Computed values

La₇Sc (Cmmm), (401) surface plane | PET-MAD, on structures that it relaxed and DFT didn't (remark: on (401), C next to La, H to La and Sc) | MLIP energy of adjacent coadsorbed CH₄ fragments (MLIP-relaxed structures): -0.66 eV